DFT results

According to RPBE, Sb substituting for Si at the (103)[010] symmetric tilt grain boundary in C11b WSi2 (one solute atom per 1.00 nm²) (remark: not checked against measurements) has a change in Griffith work of interfacial separation per solute atom (Rice-Wang, negative if embrittling), solute at the energetically preferred site on either fracture surface of -2.29 eV. At the ωB97M-V//ωB97X-D3(BJ) level, gaseous Si(vinyl)Cl (name: chloro(vinyl)silicon) shows an energy change on structural relaxation of the cation after vertical ionization of -0.43 eV and an energy of the optimised anion relative to the vertically formed anion of -0.25 eV. At the r²SCAN+rVV10 level, (Ca, Si)-codoped w-AlN with Ca on 16.7% and Si on 16.7% of cation sites (fully relaxed, single Al32Ca8Si8N48 SQS, single domain) (remark: functionals disagree widely) shows a frozen-ion piezoelectric constant e33 of -0.46 C/m2 and an ionic contribution to the piezoelectric coefficient e33 of 1.51 C/m2. According to TASK, interstitial H near the interface of nitrided SiO2 on 4H-SiC(11-20) (3.8 Å into the 4H-SiC from interface 2, bonded to 1 C + 1 Si at charge +1, bonded to 3 Si at charge -1) (remark: one site in one model; the same calculation in HSE06 missed its lab check) has an ε(+1/-1) − E_VBM, 4H-SiC of 1.48 eV. According to HSE06-D3(BJ)//r²SCAN+rVV10, the reaction O-Mg(C5H5)* + H2O → O-Mg(OH)* + CpH (co-reactant's ligand exchange; following O-H* + MgCp2 → O-Mg(C5H5)* + CpH; the grafted Mg is bonded to one O and one OH of the surface) on alpha-cristobalite SiO2 (101) surface, single silanol coverage 4.9 /nm² (surface cell area 1.63 nm²) (remark: not checked against measurements) has a precursor-state adsorption energy before reaction (negative = bound) of -0.96 eV, an E_rxn (separated products vs. separated reactants) of -0.03 eV, an energy of reaction from isolated reactants to adsorbed products, before any product desorbs of -0.70 eV and an E_des (product) of 0.67 eV. At the ωB97X-D3(BJ) level, the gas-phase reaction RuCp2 + SiCl(OSiH3)3 → RuCpCl + Si(OSiH3)3(cyclo[CHCHCHCHCH]) (second reactant: a molecular model of a chloride; surface modeled: silica) shows a Ru–C interatomic distance for the bond that reacts in the first reactant of 2.17 angstrom, a Ru–C Mayer bond order in the first reactant (reacting bond) of 2.44, a net charge on the Ru atom in reactant 1 by Hirshfeld partitioning of 0.30 e, a second reactant's reacting Si–Cl bond length of 2.06 angstrom, a Mayer bond order of the reacting Si-Cl bond in the second reactant of 1.12 and a q(Si) (Hirshfeld, reacting atom of reactant 2) of 0.57 e. At the rev-vdW-DF2 level, an adlayer of acac on the Al/Rh-terminated RhAl(110) surface (1.01 nm² cell, acac: acetylacetonate) shows a work function for an areal density of 1.0 adsorbates per nm² of 3.92 eV, an average Bader charge per adsorbate at a coverage of 1.0 nm⁻² of -0.97 e, a work function for an areal density of 2.0 adsorbates per nm² of 3.48 eV, an average Bader charge per adsorbate at a coverage of 2.0 nm⁻² of -1.07 e, a work function for an areal density of 3.0 adsorbates per nm² of 2.93 eV and an average Bader charge per adsorbate at a coverage of 3.0 nm⁻² of -1.03 e. According to harmonic transition-state theory on RPBE//rev-vdW-DF2, the reaction Ru(CH3NC(CH3)NCH2)(Me-amd)* → Ru(Me-amd)* + CH3NC(CH3)NCH2* on Ru(0001) (Me-amd: N,N'-dimethylacetamidinate) has a base-10 logarithm of the forward reaction rate constant in s⁻¹ at 200 °C of 13.0, a base-10 logarithm of the forward reaction rate constant in s⁻¹ at 300 °C of 13.1, a base-10 logarithm of the forward reaction rate constant in s⁻¹ at 400 °C of 13.1 and a log10(k_rev/s⁻¹) at 300 °C, per site at unit coverages of 6.2. According to ωB97M-V/C-PCM//B3LYP-D4, the aqueous cleavage of the Si-O bond of Si(CH(CH3)2)(OH)2-OSiH3 (a cluster model of a low-k film or a silane's monolayer) by acid hydrolysis with H3O⁺ (microsolvated by 3 extra waters, 1 mol/L etchant, associative route) (remark: this method missed its lab check; probably too high, as the hydronium must stay beside the bond) has a Gibbs energy of activation at 25 °C taken as the largest increase from the reactants or any preceding minimum of 97.1 kJ/mol and a log₁₀(k_TST/s⁻¹) per bond (25 °C, [etchant] = 1 M) of -4.2. At the HSE06 on r²SCAN geometries level, amorphous Ga2O3 (pristine structure) (remark: such values missed their lab check; a learned potential made the glass) shows a mean size of the quadrupole coupling C_Q of ⁷¹Ga (highest of 4 quenched samples) of 17.8 MHz and a scatter (1σ) of the mean size of the quadrupole coupling C_Q of ⁷¹Ga (over 4 quenched samples) of 0.6 MHz. At the r²SCAN + transition-state theory with a kT/h prefactor level, a Si dangling bond (backed by two O and one Si) near the interface of SiO2 on Si0.75Ge0.25(110) strained to Si (1.4 Å into the amorphous SiO2 from interface 1, total charge -1, reaction: Si-H + H in a bond of the channel → bare Si + H2) (remark: one path at one site in one model; the bonds that change differ from those named; the same calculation in HSE06 missed its lab check) shows a log10(kf/s⁻¹) with zero-point energy correction at 125 °C of -11.5 and a log10(kf/s⁻¹) with zero-point energy correction at 400 °C of -1.3. At the r²SCAN + Boltzmann transport with a constant mean free path level, RhLuGe [Pnma] (r2SCAN-relaxed structure, b < a < c) (remark: not checked against measurements) shows a transverse Lorentz-force magnetoresistance Δρ/ρ (mean over three axes, B × MFP = 100 T nm) of 0.77 %, a transverse Lorentz-force magnetoresistance Δρ/ρ (mean over three axes, B × MFP = 1000 T nm) of 24 %, a longitudinal Lorentz-force magnetoresistance Δρ/ρ0 (three-axis mean, B × mean free path = 100 T nm) of 0.41 % and a longitudinal Lorentz-force magnetoresistance Δρ/ρ0 (three-axis mean, B × mean free path = 1000 T nm) of 11 %.